[r²SCAN+rVV10] non-crystalline GeSe2, reaction Ge-Se + HF → Ge-F + H-Se of one molecule with one Ge-Se bond, at one 2.41 Å bond picked as typical, with the attacked Ge bonded to 4 Se, and the leaving Se to 2 Ge at an angle of 103° to the bond, in the product (remark: a learned potential made the glass): Bader effective charge of the Ge being attacked = 1.31 e, q_Bader(leaving Se) = -0.09 e, QTAIM charge of the molecule's F atom = -0.76 e, partial charge (Bader) on the transferred H = -0.05 e